Crystal & Space group & Case & Functional & Remark & Result & expt. \\
\hline
BiSbSnTe$_{4}$ & - & sheet & optB88-vdW & - & ionization energy 4.41 eV & - \\
calcium diantimonide (CaSb$_{2}$) & P2$_{1}$/m, no. 11 & (010) slab, 10.7 Å thick & DFT (PBE) & - & DOS within ~0.2 eV of E$_{F}$ 0.616 states/eV per atom & - \\
ZrSnGeSiO8 & Pm & N substituting for O (next to 2 Ge and 1 Sn), 12.5% N & DFT (PBEsol) & - & computed occupied-unoccupied gap 0.655 eV & - \\
SnO2 & P3221 & (0001) surface, 8.4 Å film & r2SCAN+rVV10 & - & specific surface energy 0.87 J m-2 & - \\
Ba3ZrSn2O9 & P-3m1 & neutral Ba vacancy (site 2 of 2), 45-atom cell, from the pure elements & PET-OMat-S+D3(BJ) (machine-learned potential) & - & energy of formation 8.95 eV & - \\
La4Sn3 & I-43d & - & DFT (PBEsol) & - & atomic volume 32.3 Å³ per atom & - \\
InN$_{4}$ScY$_{2}$ & C2/m, no. 12 & - & DFT (PBEsol) & - & atomic volume 13.1 Å³ per atom & - \\
BaHg & Pm$\bar{3}$m, no. 221 & neutral Hg vacancy defect (VHg), calculated in a cell of 32 atoms & DFT (PBEsol) & - & DOS within ~0.4 eV of E$_{F}$ 0.784 states/eV per atom & - \\
(110) fluorite-type Al$_{2}$Cu surface & - & 10.1 Å thick & PBEsol+D3(BJ) & - & DOS within ~0.2 eV of E$_{F}$ 0.325 states/eV per atom & - \\
Mo2Te3S & Cm & sheet, 2 layers & r2SCAN+rVV10 & - & energy of cleavage 0.38 J m-2 & - \\
MoAl12 & Im-3 & (001) surface, 7.5 Å film & DFT (PBEsol) & - & specific surface energy 1.29 J m-2 & - \\
MgO$_{4}$SiZn & Imma, no. 74 & neutral O self-interstitial (O$_{i}$), 28-atom supercell, elemental reference states & r2SCAN+rVV10 & doubtful: it includes the strain energy of another functional's geometry & energy of formation 1.44 eV & - \\
(111) bcc iron surface & Im$\bar{3}$m, no. 229 & 5.6 Å thick & DFT (PBEsol) & doubtful & net spin moment 2.61 μ_B/atom & - \\
(10$\bar{1}$0) delafossite silver indium oxide surface & R$\bar{3}$m, no. 166 & 4.8 Å thick & DFT (PBE) & - & specific surface energy 1.36 J m-2 & - \\
AgBrGaN & R3m, no. 160 & Si at the Ga position (SiGa), on 1 of 7 sublattice sites & r2SCAN+D3(BJ) & - & substitutional energy -0.07 eV & - \\
GaSe & P63/mmc & (11-20) surface, 5.7 Å film & DFT (PBE) & - & average nearest-neighbor distance 2.712 Å; distance between the top and bottom atomic planes of the slab 3.670 Å; closest atom–atom distance 2.701 Å & - \\
boron arsenide (BAs) & - & C at the As position (CAs) in a sheet, on 1 of 16 sublattice sites & HSE06 hybrid DFT & doubtful: the run may have ended in a false, metastable or unconverged electronic or spin state & computed widest DOS gap near the Fermi level E$_{F}$ 1.104 eV; computed occupied-unoccupied gap 0.000 eV; total magnetic moment per cell 1 μ_B; largest local magnetic moment (spin contribution) 0.059 μ_B & - \\
Li2HOI & Pnma & (001) surface, 9.9 Å film & r2SCAN meta-GGA & - & ionization energy 6.02 eV & - \\
Nb$_{2}$S$_{5}$Se$_{5}$W$_{3}$ & Cm, no. 8 & - & PBE+D3(BJ) & - & cell length a 12.38 Å; length of lattice vector b 3.282 Å; unit-cell parameter c 14.72 Å; calculated density 7.508 g/cc; average nearest-neighbor distance 2.463 Å; interaxial angle β in the conventional cell 106.9 ° & - \\
(100) Au$_{3}$CuSn$_{4}$ surface & C2/m, no. 12 & 5.4 Å thick & DFT (PBEsol) & - & E$_{vac}$ − E$_{F}$ 4.57 eV & - \\
(11$\bar{2}$0) GaIn$_{2}$SeTe$_{2}$ surface & P3m1, no. 156 & 6.3 Å thick & DFT (PBEsol) & - & specific surface energy 0.38 J m-2 & - \\
Al$_{2}$GaN$_{3}$ & Cmc2$_{1}$, no. 36 & neutral Ga antisite on the Al site (GaAl) (site 2 of 2), 48-atom supercell, elemental reference states & PET-OMAD-S (machine-learned potential) & - & energy of formation 1.78 eV & - \\
Bi2O2IBr & Pmn21 & - & r2SCAN meta-GGA & - & formation energy per atom -1.12 eV/atom & - \\
(100) C54-titanium disilicide surface & - & 4.8 Å thick & DFT (PBE) & - & E$_{vac}$ − E$_{F}$ 3.90 eV & TiSi2 (Fddd): work function = 3.95 eV \\
CaMg2 & - & (10-10) film, about 11 Å thick & DFT (PBEsol) & doubtful & DOS within ~0.2 eV of E$_{F}$ 0.842 states/eV per atom & - \\
IrNbTa$_{2}$ & Fm$\bar{3}$m, no. 225 & - & r2SCAN meta-GGA & - & cell length a 6.442 Å; calculated density 16.08 g/cc; average nearest-neighbor distance 2.789 Å; closest atom–atom distance 2.789 Å & - \\
Cl$_{2}$LiNaO$_{8}$ & Amm2, no. 38 & - & DFT (PBE) & - & effective mass of electrons 0.71 m0 & - \\
Al$_{2}$GaN$_{6}$Sc$_{3}$ & R3, no. 146 & neutral N vacancy defect (VN) (site 2 of 4), calculated in a cell of 24 atoms & r2SCAN meta-GGA & - & total magnetic moment per cell 1 μ_B; largest local magnetic moment (spin contribution) 0.076 μ_B & - \\
Ta2NbC3 & C2/m & (100) surface, 20.0 Å film & DFT (PBEsol) & - & average nearest-neighbor distance 2.176 Å; distance between the top and bottom atomic planes of the slab 17.86 Å; closest atom–atom distance 2.070 Å & - \\
(001) GeO$_{4}$Si surface & P2$_{1}$/c, no. 14 & 9.4 Å thick & HSE06@PBE & - & computed electronic band gap 4.44 eV & - \\
As$_{3}$In$_{5}$P$_{2}$ & Cm, no. 8 & - & DFT (PBE) & - & cell length a 7.467 Å; length of lattice vector b 4.311 Å; unit-cell parameter c 17.78 Å & - \\
Ge$_{5}$Sn$_{3}$ & P3m1, no. 156 & neutral Sn vacancy defect (VSn) (site 1 of 3), calculated in a cell of 32 atoms & DFT (PBE) & - & computed occupied-unoccupied gap 0.000 eV & - \\